According to RPA@r2SCAN, AlSiO3 (P-31m) has an energy of formation of -3.01 eV/atom.

According to r2SCAN+D3(BJ)-ATM, B_C (site 2 of 2) in barytocalcite CaBaC2O6 (1 out of 8) has a net spin moment of the cell of 1 μB and a largest spin moment on one atom of 0.397 μB.

According to MS1, a RhIr3(111) slab (Pm-3m) (slab thickness = 13.2 Å) (remark: doubtful: it includes the strain energy of another functional's geometry) has a surface energy of 2.61 J/m2.

At the WC level, C substituting for O in ZrSiO4 (I41/amd) (1 in 24) (remark: doubtful: it includes the strain energy of another functional's geometry) shows a substitution energy of 8.91 eV.

According to B1WC, Si substituting for Sb in Na4Ag2PSb (Amm2) (1 in 4) has a theoretical widest gap near the Fermi level of 0.274 eV, a theoretical gap between filled and empty levels of 0.000 eV, a net spin moment of the cell of 0.988 μB and a largest spin moment on one atom of 0.168 μB.

According to DFT-r2SCAN, an AgRbI2(100) slab (I-4m2) (slab thickness = 9.0 Å) has a surface energy of 0.16 J/m2.

At the vdW-DF-C09 level, neutral Ta_Te (next to 3 Ta) in TaHfS2Te2 (P3m1) (24-atom simulation cell, with respect to the elemental phases) (remark: doubtful: it includes the strain energy of another functional's geometry) shows a defect formation energy of 3.01 eV.

At the DFT-PBEsol level, In_Sn in SnPt6Ti (P4/mmm) (1 out of 4) shows a density of states within about 0.4 eV of the Fermi level of 0.422 states/eV per atom.

At the AM05 level, a Ga4Cu2NiSr(10-10) slab (R-3m) (slab thickness = 4.7 Å) (remark: doubtful: it includes the strain energy of another functional's geometry) shows a surface energy of 1.10 J/m2.

According to DFT-HSE06, a Sn3Sc4Y2O2(101) slab (I4/mmm) (slab thickness = 8.5 Å) (remark: doubtful: the gap is so narrow that the bands may be crossed or inverted) has a theoretical band gap of 0.11 eV.

According to DFT-r2SCAN, an InPdHf(10-10) slab (P-62m) (slab thickness = 6.6 Å) has a work function of 4.21 eV.

At the DFT-PBEsol level, a Rb2AsOF5(100) slab (I4mm) (slab thickness = 11.8 Å) shows an electron affinity of 2.97 eV.

At the TASK level, Na4SiCN4 (C2/m) shows a mean electron mass of 0.74 m_e.

According to r2SCAN+D3(BJ)+SOC, neutral Xe_i in PdSrGe3 (I4mm) (25-atom simulation cell, with respect to the elemental phases) (remark: doubtful: it includes the strain energy of another functional's geometry) has a defect formation energy of 7.31 eV.

At the PBEsol+DMFT level, Sc3Hf3MnBi2 (P-62m) shows a largest lasting moment of a d shell in the paramagnet of 0.651 μB and a largest instantaneous moment of a d shell of 2.061 μB.

According to HSE12s, a 2H-silicon(10-11) slab (slab thickness 13.2 Å, H-passivated) has a theoretical smallest direct gap of 1.630 eV. When bulk Si (Fd-3m) is measured, the smallest direct gap is 3.48 eV.